crystal; symmetry; case; theory; result; measured
Pd₂GeO₆; C2/m; -; r2SCAN+rVV10; "nearest neighbours (Ge–O) 1.90 Å; nearest neighbours (Pd–O) 2.00 Å"; -
Mg3CoRh2Sn3; P-62m; 119Sn Mössbauer spectrum; r²SCAN; "isomer shift against CaSnO3 or SnO2 (Sn) 1.80 mm/s; quadrupole splitting (Sn) -1.06 mm/s; field gradient Vzz (Sn) 11.9 ×10²¹ V/m²; field gradient's asymmetry (Sn) 0.66"; -
Rh2O3(II)-type Al₂O₃; -; -; r²SCAN; "energy above hull 101 meV/atom; cohesive energy 6.35 eV/atom; density 4.07 g/cm³"; Al2O3 (phase not stated): cohesive energy = 6.33 eV per atom (atomization enthalpy at 298 K, from measured heats, thermochemical cycle), density = 4 g/cm³ (300 K)
Mn3P2; P-4m2; -; HSE; theoretical band gap 0.00 eV; -
CuSnO(AsO₄); C2/c; -; r²SCAN; "absorption of a small sphere in water (400 to 700 nm) 5.5 μm²/μm³; absorption of a small sphere in water (700 to 1350 nm) 4.6 μm²/μm³"; -
Li₂MnO₂F; P-1; -; r2SCAN+U shifted to the HSE06 gap; "onset of direct absorption at 1 per μm 3.52 eV; theoretical onset above band gap 0.06 eV; onset of direct absorption at 10 per μm 5.14 eV; direct absorption at 589 nm 0.00 per μm; efficiency of an ideal solar cell 0.5 μm thick by direct absorption 1.2 %"; -
SrAg₃Au₉; C2/m; -; r²SCAN; "permittivity at 633 nm (ε1) -13; permittivity at 633 nm (ε2) 9.2"; -
BaSr₂IrO₆; P2₁/c; -; r²SCAN; "mean Bader basin volume (Ba) 23.4 Å³; mean Bader basin volume (Sr) 17.2 Å³; mean Bader basin volume (Ir) 10.7 Å³; mean Bader basin volume (O) 14.7 Å³"; -
ScTaN₂; P6₃/mmc; -; r²SCAN; "mean Bader charge (Sc) 1.83 e; mean Bader charge (Ta) 1.81 e; mean Bader charge (N) -1.82 e"; -
Zr2RhIr; Cmcm; -; r²SCAN; "shear modulus 62.9 GPa; Young's modulus 169 GPa; Poisson ratio 0.35; density 10.9 g/cm³; hydrostatic bulk modulus 185 GPa; universal anisotropy index 0.48"; -
K₂CuPd₃F₁₂; C2/m; -; r2SCAN+U; "electrons per atom (filled shells, F 2p) 5.6; band centre from the valence band top (filled shells, F 2p) -4.23 eV"; -
BiPaO₄; I4₁/amd; -; HSE; theoretical band gap 3.45 eV; -
Sc₃TiRh₄; P4/mmm; -; r²SCAN; "electrons per atom (filled shells, Sc 3d) 1.8; band centre from the Fermi level (filled shells, Sc 3d) -2.82 eV; electrons per atom (filled shells, Ti 3d) 2.7; band centre from the Fermi level (filled shells, Ti 3d) -2.95 eV; electrons per atom (filled shells, Rh 4d) 8.4; band centre from the Fermi level (filled shells, Rh 4d) -3.17 eV"; -
Li₂GeF₆; P4₂/mnm; -; HSE; "theoretical least direct gap 8.81 eV; theoretical band gap with spin-orbit coupling 8.81 eV"; -
C₁₆H₈Br₂F₄N₂; P-1; -; r2SCAN+rVV10; "energy above hull 350 meV/atom; cohesive energy 5.14 eV/atom; density 2.03 g/cm³"; -
BaSr₈As₆; R-3; -; r2SCAN+rVV10; "field gradient Vzz (Ba) 7.77 ×10²¹ V/m²; field gradient's asymmetry (Ba) 0.00; quadrupole coupling size (Ba) 44.3 MHz; highest NQR line (Ba) 22.2 MHz; field gradient Vzz (As) -2.06 ×10²¹ V/m²; field gradient's asymmetry (As) 0.30"; -
Ag₂GeF₈; C2/m; -; r2SCAN+rVV10; formation energy -1.91 eV/atom; -
AgAu₃; P6₃/mmc; -; r²SCAN; formation energy -0.05 eV/atom; -
Tl₄YAc₃Te₈; R-3m; -; r2SCAN+rVV10; "energy above hull 30 meV/atom; cohesive energy 4.13 eV/atom; density 7.06 g/cm³; formation energy with spin-orbit coupling -1.255 eV/atom"; -
CuNi2SbO6; R3; -; r2SCAN+U shifted to the HSE06 gap; "theoretical onset above band gap 0.03 eV; onset of direct absorption at 10 per μm 1.66 eV; direct absorption at 589 nm 61 per μm; efficiency of an ideal solar cell 0.5 μm thick by direct absorption 29.5 %"; -
Pt₂Zn₃Sn₂; P6₃/mmc; -; r²SCAN; "interband ε2 (0.5 eV) 74; interband ε2 (0.75 eV) 39; interband ε2 (1 eV) 19; interband ε2 (1.25 eV) 14; interband ε2 (1.5 eV) 15; interband ε2 (2 eV) 19"; -
Hg₂TeO₄; C2/c; -; r2SCAN+rVV10 shifted to the HSE06 gap; "theoretical onset above band gap 0.14 eV; onset of direct absorption at 10 per μm 3.66 eV; direct absorption at 589 nm 0.00 per μm; efficiency of an ideal solar cell 0.5 μm thick by direct absorption 7.1 %"; -
CsErGeSe₃; P2₁/m; -; r2SCAN+rVV10; "hole mass (along b) 0.44 m_e; hole mass (along [101]) 0.99 m_e; hole mass (at 13° from [10−1]) 22 m_e"; -
La₇In; Fm-3m; -; r²SCAN; "wavelength (dip in reflectance) 700 nm; reflectance (dip in reflectance) 69 %"; -
LaCo₂Ga; Pmma; -; r²SCAN; "largest spin moment within a sphere 1.77 μB; best other order less best altermagnet -128 meV per magnetic atom"; -
TlAg2RhF8; P2/m; -; r²SCAN; "field gradient Vzz (Tl) 31.4 ×10²¹ V/m²; field gradient's asymmetry (Tl) 0.69; field gradient Vzz (Ag) -4.46 ×10²¹ V/m²; field gradient's asymmetry (Ag) 0.88; field gradient Vzz (Rh) -10.5 ×10²¹ V/m²; field gradient's asymmetry (Rh) 0.40"; -
Ta2Fe; I4/mmm; -; r²SCAN; "wavelength (dip in reflectance) 480 nm; reflectance (dip in reflectance) 55 %"; -
La7PtCl12; R-3; -; r2SCAN+rVV10; volume 31.9 Å³/atom; -
Ba2Hg3Pd7O14; C2/m; -; r²SCAN; "permittivity at 633 nm (ε1) 11; permittivity at 633 nm (ε2) 7.8"; -
CaTi₂O₄; I4₁/a; -; r2SCAN+U; "elastic constant (C11) 230 GPa; elastic constant (C12) 77.4 GPa; elastic constant (C13) 133 GPa; elastic constant (C33) 178 GPa; elastic constant (C44) 60.6 GPa; elastic constant (C66) 9.9 GPa"; -
Hg₃AsSe₄I; P6₃mc; -; r2SCAN+rVV10; "bulk over shear modulus 1.99; longitudinal sound speed 2.54 km/s; transverse sound speed 1.39 km/s; mean sound speed 1.55 km/s; Debye temperature 151 K; minimum lattice thermal conductivity 0.31 W/(m K)"; -
N2H9InP2O8; Fdd2; -; r²SCAN; theoretical least direct gap 4.78 eV; -